Computed values

Task: estimate the r²SCAN result for the (11-20) surface of Pt2AgB (space group R3m) (4.5 Å film).
Answer: work function Φ 4.95 eV